{"formula": "clean monoclinic HfO2(-111) slab", "case": "C atom (bonded to 2 O and C, and to O of the surface) of intact adsorbed CF3COOH, adsorbed at an areal density of 0.76/nm²", "xc": "r2SCAN+rVV10", "remark": "at best metastable, as a reacted form is lower; a bond of the surface opens", "minimum C–O bond length [Å]": 1.31, "maximum bond distance r_max(C–O) [Å]": 1.47, "C–C bond length [Å]": 1.54, "adsorbate–substrate bond distance d(C–O) [Å]": 1.40, "vertical offset Δz from the highest non-H atom of the pre-adsorption surface [Å]": 0.9}